{"formula": "CuAgIn5Sn", "sg": "P4mm", "case": "at 1 GPa", "xc": "r²SCAN", "V/N [Å3/atom]": 22.3}
{"formula": "HfSi7C8", "sg": "Pm", "xc": "GFN1-xTB (tight binding)", "V/N [Å3/atom]": 11.9}
{"formula": "Pb3S2Se", "sg": "I4/mmm", "case": "+1% uniaxial strain along [001]", "xc": "PET-OMAD-S (machine-learned potential)", "V/N [Å3/atom]": 26.9}
{"formula": "Ti8CN3", "sg": "C222", "xc": "LDA", "V/N [Å3/atom]": 12.3}
{"formula": "Mo4SSe3Te4", "sg": "P3m1", "xc": "LDA", "V/N [Å3/atom]": 21.8}
{"formula": "ordered AlP0.75Sb0.25", "sg": "Cm", "xc": "PBE", "V/N [Å3/atom]": 23.1}
{"formula": "WSi2C3", "sg": "P3m1", "xc": "PBEsol", "V/N [Å3/atom]": 11.1}
{"formula": "MoReS6", "sg": "P4/m", "case": "at 2 GPa", "xc": "PBEsol", "V/N [Å3/atom]": 19.9}
{"formula": "Ga2TeS", "sg": "R-3m", "case": "+0.5% biaxial strain in the (10-10) plane", "xc": "r²SCAN", "V/N [Å3/atom]": 21.5}
{"formula": "YLu3Ni4Sb4", "sg": "P-43m", "case": "at 9 GPa", "xc": "r2SCAN+rVV10", "V/N [Å3/atom]": 18.7}
{"formula": "Pt2Ni2GeSi3", "sg": "Pm", "case": "-1% biaxial strain in the (010) plane", "xc": "PET-OMat-S (machine-learned potential)", "V/N [Å3/atom]": 14.0}
{"formula": "CuAu-ordered GaAlN2", "sg": "P-4m2", "case": "+3% biaxial strain in the (110) plane", "xc": "PBE+D3(BJ)", "V/N [Å3/atom]": 11.5}